First-principles data

formula  system  functional  remark  yttrium 3d5/2 core-electron binding energy shift (ΔCEBE) from the same level in the substrate [eV]
Y2O3(111) (bixbyite, fluorinated, F coverage 9.3 nm⁻²)  surface Y atom (bonded to 3 O and 3 F; 1.0 Å below the surface's top heavy atom; one of 2 alike)  HSE06 ΔSCF on r2SCAN+rVV10 geometries  its lab check passed, but had no case like this; one of several forms of this termination; less sure for a transition metal in a compound  1.73